Computed values

Compound  Space group  Theory  Result
beryllium sulfide (BeS2)  Pa-3  r2SCAN  TD-DFT optical penetration depth δp at λ = 30.4 nm 302.7 nm; TD-DFT optical penetration depth δp at λ = 58.4 nm 11.6 nm; TDDFT reflectance at 30.4 nm 0.51 %; TDDFT reflectance at 58.4 nm 27.4 %; absorption length ratio L_abs(30.4 nm)/L_abs(58.4 nm) 26.2
lithium aluminum sulfide (LiAl5S8)  Pmma  r2SCAN  TD-DFT optical penetration depth δp at λ = 30.4 nm 344.4 nm; TD-DFT optical penetration depth δp at λ = 58.4 nm 19.8 nm; TDDFT reflectance at 30.4 nm 0.28 %; TDDFT reflectance at 58.4 nm 12.5 %
MoOsB4  P-6m2  r2SCAN  TD-DFT optical penetration depth δp at λ = 30.4 nm 17.5 nm; TD-DFT optical penetration depth δp at λ = 58.4 nm 5.7 nm; TDDFT reflectance at 30.4 nm 0.98 %; TDDFT reflectance at 58.4 nm 45.1 %
bismuth ruthenium oxide (Bi6RuO12)  P-1  r2SCAN  TD-DFT optical penetration depth δp at λ = 30.4 nm 16.4 nm; TD-DFT optical penetration depth δp at λ = 58.4 nm 12.6 nm; TDDFT reflectance at 30.4 nm 0.56 %; TDDFT reflectance at 58.4 nm 6.7 %
stishovite (SiO2)  -  r2SCAN  TD-DFT optical penetration depth δp at λ = 30.4 nm 17.5 nm; TD-DFT optical penetration depth δp at λ = 58.4 nm 4.0 nm; TDDFT reflectance at 30.4 nm 2.44 %; TDDFT reflectance at 58.4 nm 31.5 %
iridium indium boride (Ir3InB)  Pm-3m  r2SCAN  TD-DFT optical penetration depth δp at λ = 30.4 nm 10.7 nm; TD-DFT optical penetration depth δp at λ = 58.4 nm 6.4 nm; TDDFT reflectance at 30.4 nm 2.14 %; TDDFT reflectance at 58.4 nm 19.0 %
Re8RuOs intermetallic  C2  r2SCAN  TD-DFT optical penetration depth δp at λ = 30.4 nm 33.4 nm; TD-DFT optical penetration depth δp at λ = 58.4 nm 3.9 nm; TDDFT reflectance at 30.4 nm 0.37 %; TDDFT reflectance at 58.4 nm 47.5 %
Be2Si8C9  P3m1  r2SCAN  TD-DFT optical penetration depth δp at λ = 30.4 nm 52.7 nm; TD-DFT optical penetration depth δp at λ = 58.4 nm 10.0 nm; TDDFT reflectance at 30.4 nm 0.79 %; TDDFT reflectance at 58.4 nm 41.8 %
Ba7Ir6O19  C2/m  r2SCAN  TD-DFT optical penetration depth δp at λ = 30.4 nm 17.3 nm; TD-DFT optical penetration depth δp at λ = 58.4 nm 5.1 nm; TDDFT reflectance at 30.4 nm 1.74 %; TDDFT reflectance at 58.4 nm 15.1 %